At the rev-vdW-DF2//r²SCAN+rVV10 level, the reaction O-H* + BCl3 → O-BCl2* + HCl on SiOCH, modeled as methylated amorphous SiO$_2$ with 2.8 Si-CH$_3$ and 1.4 OH per nm² (A = 1.45 nm² per cell) (remark: r2SCAN+rVV10 missed its lab check on barriers; one patch of a glass that a learned potential made; the slab may have a lower form) shows an activation barrier (from the adsorbed state) of 0.51 eV and a transition-state energy (relative to the separated reactants) of 0.19 eV.